Q: What does r²SCAN give for PrCoC2 (Cc)?
A: The elastic constant (C46) is 4.6 GPa.

Task: estimate the r²SCAN result for Ir8Ru (I4/mmm).
Answer: shear modulus 244 GPa, Young's modulus 603 GPa, Poisson ratio 0.23, density 21.4 g/cm³, hydrostatic bulk modulus 376 GPa and universal anisotropy index 0.18

Q: What does r²SCAN give for Sc4ZnGa3 (R-3m)?
A: The shear modulus is 44.7 GPa, the Young's modulus is 114 GPa, the Poisson ratio is 0.28, the density is 5.09 g/cm³, the hydrostatic bulk modulus is 84.4 GPa and the universal anisotropy index is 3.5.

Task: estimate the HSE result for UCrKO6 (P21/c).
Answer: computed band gap 3.50 eV

Task: estimate the r²SCAN result for In2Ti2C (R-3m).
Answer: mean Bader basin volume (Ti) 10.3 Å³, mean Bader basin volume (In) 25.4 Å³ and mean Bader basin volume (C) 14.1 Å³

Task: estimate the r²SCAN result for NaLi3Pa2S6 (C2/m).
Answer: plasma frequency 0.32 eV, rms Fermi velocity 0.84 ×10⁵ m/s, resistivity times mean free path 515 ×10⁻¹⁶ Ω m², lowest plasma frequency 0.10 eV, highest plasma frequency 0.50 eV and resistivity times mean free path along best axis 231 ×10⁻¹⁶ Ω m²

Task: estimate the r²SCAN result for filled skutterudite Fe4BaSb12.
Answer: highest NQR line (Sb) 66.6 MHz

Task: estimate the r²SCAN result for Ta2Ti (P42/mnm).
Answer: mean Bader basin volume (Ti) 11.8 Å³ and mean Bader basin volume (Ta) 20.7 Å³

Task: estimate the r²SCAN result for YbC6 (P63/mmc).
Answer: electrons per atom (filled shells, Yb 5d) 1.2, band centre from the Fermi level (filled shells, Yb 5d) -3.17 eV, electrons per atom (filled shells, Yb 4f) 13.8, band centre from the Fermi level (filled shells, Yb 4f) -0.82 eV, electrons per atom (filled shells, C 2p) 2.9 and band centre from the Fermi level (filled shells, C 2p) -8.12 eV

Task: estimate the r²SCAN result for Zn3Cu4Ti2 (P-3m1).
Answer: colour CIELAB (L*) 71, colour CIELAB (a*) 4, colour CIELAB (b*) 2 and colour CIELAB (C*) 4

Task: estimate the r2SCAN+U shifted to the HSE06 gap result for CoZnBi2O6 (R3).
Answer: refractive index at 589 nm (across c) 2.68 and refractive index at 589 nm (along c) 2.49

Q: What does r2SCAN+rVV10 give for ThIn2HgI6 (R3)?
A: The mean Bader basin volume (Hg) is 45.7 Å³, the mean Bader basin volume (In) is 31.2 Å³, the mean Bader basin volume (Th) is 22.9 Å³ and the mean Bader basin volume (I) is 52.7 Å³.

Task: estimate the r²SCAN result for NbVCAs (P63mc).
Answer: nearest neighbours (V–C) 2.10 Å, nearest neighbours (Nb–C) 2.21 Å and nearest neighbours (V–As) 2.54 Å

Task: estimate the r²SCAN result for SnTa5B2 (I4/mcm).
Answer: electrons per atom (filled shells, B 2p) 2.6 and band centre from the Fermi level (filled shells, B 2p) -3.50 eV

Q: What does r2SCAN+U give for U2CrNaO8 (Cmmm)?
A: The electron density of states mass is 13 m_e, the effective density of conduction states at 300 K is 1.1e+21 per cm³, the distance to the next conduction band of its spin is 0.00 eV, the distance to the conduction bottom of the other spin is 0.03 eV, the hole mass is 3.0 m_e and the hole density of states mass is 1.9 m_e.

Task: estimate the r²SCAN result for ordered Sr0.75Ca0.25Al2 (P3m1).
Answer: states at the Fermi level per eV per atom of its element (Sr 4d) 0.47, states at the Fermi level per eV per atom of its element (Ca 3d) 0.43 and states at the Fermi level per eV per atom of its element (Al 3p) 0.38

Q: What does r²SCAN give for PtIr3La2As4 (P-4m2)?
A: The states at Fermi level with spin-orbit coupling is 0.53 per eV per atom.

Task: estimate the r²SCAN result for α-Mg2P2O7.
Answer: energy above hull 0.0 meV/atom, cohesive energy 5.51 eV/atom and density 3.09 g/cm³
Experimentally, it has a density of 3.058 g/cm³ (monoclinic).

Task: estimate the r²SCAN result for LaSiB (P-6m2).
Answer: volume 17.4 Å³ per atom

Q: What does r²SCAN give for PdSr2P2 (C2/m)?
A: The elastic constant (C46) is -2.5 GPa.

Q: What does r²SCAN give for Nb2Ru5SnB2 (P4/mbm)?
A: The states at the Fermi level per eV per atom of its element (Nb 4d) is 0.63, the states at the Fermi level per eV per atom of its element (Ru 4d) is 0.29, the states at the Fermi level per eV per atom of its element (Sn 5s) is 0.009, the states at the Fermi level per eV per atom of its element (Sn 5p) is 0.057 and the states at the Fermi level per eV per atom of its element (B 2p) is 0.072.

Q: What does r²SCAN give for Ru2FeW (P4/mmm)?
A: The wavelength (dip in reflectance) is 480 nm and the reflectance (dip in reflectance) is 62 %.

Task: estimate the r²SCAN result for ordered Hf0.25Zr0.75Mo2 (R3m).
Answer: mean Bader charge (Hf) 1.39 e, mean Bader charge (Zr) 1.43 e and mean Bader charge (Mo) -0.71 e

Q: What does r²SCAN give for Y2Rh2Al (Immm)?
A: The interband ε2 (3 eV) is 17 and the interband ε2 (5 eV) is 7.0.

Q: What does r²SCAN give for CuNdO2 (R-3m)?
A: The quadrupole coupling size (O) is 3.02 MHz and the highest NQR line (O) is 0.907 MHz.

Task: estimate the r2SCAN+rVV10 shifted to the HSE06 gap result for TiRbCsTe3 (C2/m).
Answer: refractive index at 589 nm (along b) 2.19, refractive index at 589 nm (at 20° from a) 2.75 and refractive index at 589 nm (at 54° from c) 3.25

Q: What does r²SCAN give for AlAg14Mg (Amm2)?
A: The electrons per atom (filled shells, Ag 4d) is 9.9, the band centre from the Fermi level (filled shells, Ag 4d) is -4.91 eV, the electrons per atom (filled shells, Al 3p) is 2.9 and the band centre from the Fermi level (filled shells, Al 3p) is -3.25 eV.

Task: estimate the r²SCAN result for Sc4AsPTe2 (P2/m).
Answer: elastic constant (C46) 16.1 GPa

Q: What does r²SCAN give for SnPtLa2 (Amm2)?
A: The energy of formation is -1.03 eV per atom.

Task: estimate the r²SCAN result for Sr3Pd4Sn4 (C2/m).
Answer: states at Fermi level with spin-orbit coupling 0.46 per eV per atom

Task: estimate the r²SCAN result for Rh12Ir3Pt (P4/mmm).
Answer: interband ε2 (0.5 eV) 135, interband ε2 (0.75 eV) 73, interband ε2 (1 eV) 57, interband ε2 (1.25 eV) 50, interband ε2 (1.5 eV) 47 and interband ε2 (2 eV) 33

Task: estimate the HSE result for MgAgAs-type PbAuY.
Answer: computed band gap 0.00 eV